{"formula": "NaTa0.5Nb0.5O3–KNbO3 heterointerface, pseudomorphic on NaTa0.5Nb0.5O3(001)", "xc": "a dielectric-dependent hybrid with spin–orbit coupling", "remark": "this method failed a lab check: barrier for electrons", "CBM of the second layer relative to the first layer [eV]": -0.792}
{"formula": "cubic LaSe(100)/rhombohedral KLaTe2(10-14) interface", "xc": "r²SCAN+rVV10", "remark": "this method failed a lab check: work of separation", "ideal work of separation (W_sep) [J m-2]": 0.58}
{"formula": "hexagonal NiSb(0001)/orthorhombic CaH2(001) interface", "xc": "r²SCAN+rVV10", "closest atomic contact across the interface [Å]": 1.52, "interface dipole [eV]": 2.03}
{"formula": "Au(001) on orthorhombic perovskite-type YAlO3(001)", "xc": "r²SCAN+rVV10 with HSE06 band edges", "n-type SBH [eV]": 3.96}
{"formula": "cubic BaSe(100)/M'-GdTaO4(001) interface", "xc": "r²SCAN+rVV10", "ideal work of separation (W_sep) [J m-2]": 0.60, "closest atomic contact across the interface [Å]": 2.68, "interface dipole [eV]": -0.84}
{"formula": "IrSi on Si(111), with segregated S", "xc": "r²SCAN with HSE06 band edges", "remark": "this method failed its lab check", "n-type SBH [eV]": 0.44, "p-type SBH [eV]": 0.68}
{"formula": "Si0.5625Ge0.4375–Si0.65625Ge0.28125Sn0.0625 heterointerface, pseudomorphic on Si(001)", "xc": "HSE06 with spin–orbit coupling", "CBM of the second layer relative to the first layer [eV]": -0.074, "VBM of the first layer relative to the second layer [eV]": -0.052, "calculated bandgap of the first layer [eV]": 0.816, "calculated bandgap of the second layer [eV]": 0.691}
{"formula": "orthorhombic SrHfO3(010)/fcc Au(100) interface", "xc": "r²SCAN+rVV10", "remark": "this method missed its lab check", "out-of-plane electronic dielectric constant of the film": 4.09}
{"formula": "orthorhombic NiGe(001)/hexagonal LaZn5(10-10) interface", "xc": "r²SCAN+rVV10", "ideal work of separation (W_sep) [J m-2]": 2.63, "closest atomic contact across the interface [Å]": 2.35, "Φ(film) − Φ(substrate) [eV]": 1.46}
{"formula": "Cl as an interstitial at the interface of TiSi(001) on Si(111)", "case": "1.95×10¹⁴ per cm²", "xc": "r2SCAN", "remark": "another sort of site lies lower; a lone dopant may differ; an idealized interface; this method failed its lab check", "n-type Schottky barrier height [eV]": 0.08, "φ_B,p [eV]": 0.69}
{"formula": "Si(110) with a Be4B overlayer", "xc": "r²SCAN with HSE06 band edges", "remark": "this method failed its lab check", "n-type SBH [eV]": 0.25, "p-type SBH [eV]": 0.87}
{"formula": "Si(111) with a TiSi overlayer, with Ge segregated at the interface", "xc": "r2SCAN", "interfacial energy per unit area (γ_int) [J m-2]": 1.29}
{"formula": "cubic Yb(100)/rhombohedral RbLaO2(10-14) interface", "xc": "r²SCAN+rVV10", "closest atomic contact across the interface [Å]": 2.26, "interface dipole [eV]": 2.92}
{"formula": "N-terminated diamond(100) with an YB12 overlayer", "xc": "r²SCAN with HSE06 band edges", "remark": "this method failed its lab check", "n-type SBH [eV]": 1.00, "p-type SBH [eV]": 4.30}
{"formula": "MoSeS/HfS2 bilayer", "xc": "r²SCAN+rVV10 with HSE06 band edges", "CBM of the top layer relative to the bottom layer [eV]": 0.505}
{"formula": "crystalline Au3Mo–amorphous HfO2 interface, interfacial oxygen 2 nm⁻²", "xc": "r²SCAN with HSE06 band edges", "remark": "a learned potential made the glass; doubtful", "p-type SBH [eV]": 2.711}